DFT results

r2SCAN+D3(BJ) gives C3H20N4Te10 (Fmm2) a formation energy of 0.11 eV/atom.
HSEsol predicts that Ta2Ru4CoNi intermetallic (P4/mmm) (-3% uniaxial strain parallel to [001]) has a theoretical band gap of 0.00 eV.
WC gives lanthanum thallium telluride (LaTlTe2) (R-3m) a mean electron effective mass of 0.78 m_e.
PBEsol gives CdTiSeO6 (P-31c) a formation energy of -1.62 eV/atom.
GW (G₀W₀@PBE) gives tin oxide (SnO2) (Fd-3m) a theoretical band gap of 3.60 eV. When SnO2 (rutile, P42/mnm) is measured, the band gap is 3.7 eV (0 K).
r2SCAN+SOC predicts that CBr3F3Si (C2/m) (on the lattice of CCl3F3Si) has a mean electron effective mass of 1.37 m_e.
HSE06 predicts that vanadium nickel silicide (VNiSi) (P-62m) (remark: not the ground state) has a theoretical band gap of 0.00 eV.
PBEsol predicts that lead tin sulfide (Pb2SnS3) (Immm) (initial space group Imm2) has a density of 6.970 g/cm³, a mean distance to the nearest neighbour of 2.900 Å, a lattice constant a of 4.131 Å, a lattice constant b of 5.850 Å, a lattice constant c of 12.41 Å and a shortest distance from Pb to another atom of 2.926 Å.
r²SCAN predicts that AgHF2 (P63/mmc) ((0001) plane strained biaxially by +1.6%) has a mean electron effective mass of 0.57 m_e.
WC gives Pb3SnS4 (P4/mmm) (P4/mmm order) (remark: doubtful: it includes the strain energy of another functional's geometry) an energy relative to the Pmn21 order of -9.590 meV/atom.
MACE-MPA-0 (machine-learned potential) predicts that Ti2IrGe2 (P4/mbm) (remark: without LO-TO splitting) has a highest zone-center phonon frequency of 267 cm-1.
r²SCAN gives B8AsP3Sb4 (C2) a density of 5.190 g/cm³, a mean distance to the nearest neighbour of 2.052 Å, a lattice constant a of 6.976 Å, a lattice constant b of 9.744 Å, a lattice constant c of 6.980 Å and a β of the conventional cell of 90.00 °.